Computed values

With DLPNO-CCSD(T)/CBS//B3LYP-D4 plus ωB97M-V/SMD solvation, we obtain for the aqueous-phase reaction of Sc(OH)₂(NHScF(OH)(H₂O))(H₂O) with HCl to give Sc(OH)₂(NH₂)(H₂O) and ScFCl(OH)(H₂O) (undissociated species, c = 1 mol/L, pure H2O as implicit solvent only) (remark: checked against only a few measurements) a ΔG at 25 °C of -114.2 kJ/mol. With r²SCAN-D4/SMD//B3LYP-D4, we obtain for H₃PO₄(aq) + Ge(OH)(OGeH₃)₃(aq) → P(O)(OH)₂(OGe(OH)(OGeH₃)₂)(aq) + GeH₃(OH)(aq) (undissociated species, c = 1 mol/L, pure H2O as implicit solvent only) (remark: checked against only a few measurements) a ΔG at 25 °C of -4.9 kJ/mol.